Cs5ClBr4 [I4/m], +1.5% shear strain between [100] and [001] / DFT (PBEsol) / energy relative to the unstrained cell 0.101 meV/atom / shear stress 0.047 GPa
In2GaPAs2 [Imm2], +1.5% biaxial strain in the (100) plane / vdW-DF-C09 / energy relative to the unstrained cell 4.350 meV/atom / mean in-plane stress, positive in tension 1.790 GPa
W3MoO12 [Cmmm], +2.25% shear strain between [001] and [100] / DFT-LDA / energy relative to the unstrained cell 1.438 meV/atom / shear stress 1.514 GPa
In2SeS [Pm], -1% uniaxial strain along [100] / MACE-MPA-0+D3(BJ) (machine-learned potential) / energy relative to the unstrained cell 0.567 meV/atom / uniaxial stress, positive in tension -0.633 GPa
Sb6STe8, isolated sheet, +2.4% biaxial strain in its plane / DFT (PBEsol) / energy relative to the unstrained cell 7.928 meV/atom / mean in-plane stress, positive in tension 1.688 N/m
Ga4PAs3 [Amm2], +3.6% uniaxial strain along [100], other dimensions held / GFN1-xTB (tight binding) / energy relative to the unstrained cell 9.430 meV/atom / uniaxial stress, positive in tension 3.420 GPa
BaCaCd4Sb4 [P2/m], +4.5% uniaxial strain along [010], other dimensions held / DFT (PBE) / energy relative to the unstrained cell 12.69 meV/atom / uniaxial stress, positive in tension 2.756 GPa
Sc3Al2N5 [C2/m], +3% biaxial strain in the (100) plane / PET-OMAD-S (machine-learned potential) / energy relative to the unstrained cell 24.79 meV/atom / mean in-plane stress, positive in tension 12.35 GPa
Na5Cl3I2 [C2/m], +1% biaxial strain in the (001) plane / PET-OMAD-S (machine-learned potential) / energy relative to the unstrained cell 0.627 meV/atom / mean in-plane stress, positive in tension 0.377 GPa
Pb2ZrTiO6 [I4mm], -2.4% biaxial strain in the (001) plane, other dimensions held / DFT (PBE) / energy relative to the unstrained cell 17.80 meV/atom / mean in-plane stress, positive in tension -9.148 GPa
CaAgAs [P-62m], -0.8% biaxial strain in the (0001) plane / PET-MAD-S 1.6 (machine-learned potential) / energy relative to the unstrained cell 1.098 meV/atom / mean in-plane stress, positive in tension -1.046 GPa
CaPbF4 [R-3m], +2% biaxial strain in the (0001) plane, other dimensions held / DFT (PBEsol) / energy relative to the unstrained cell 4.876 meV/atom / mean in-plane stress, positive in tension 3.142 GPa
TiCoGa5 [P4/mmm], -2% uniaxial strain along [001] / PET-OMAD-S (machine-learned potential) / energy relative to the unstrained cell 1.939 meV/atom / uniaxial stress, positive in tension -2.113 GPa
vacancy-ordered double perovskite Cs2HfI6, +1% biaxial strain in the (110) plane / DFT (PBE) / energy relative to the unstrained cell 0.384 meV/atom / mean in-plane stress, positive in tension 0.130 GPa
Ga5AlN6 [P3m1], -3.6% biaxial strain in the (10-10) plane / SevenNet-0 (machine-learned potential) / energy relative to the unstrained cell 32.45 meV/atom / mean in-plane stress, positive in tension -12.85 GPa
Mo4SSe6Te [Pm], +4.5% uniaxial strain along [010] / GFN1-xTB (tight binding) (remark: doubtful: it relaxed to a cell whose proportions differ from the given one's by over 8%) / energy relative to the unstrained cell 13.41 meV/atom / uniaxial stress, positive in tension 4.571 GPa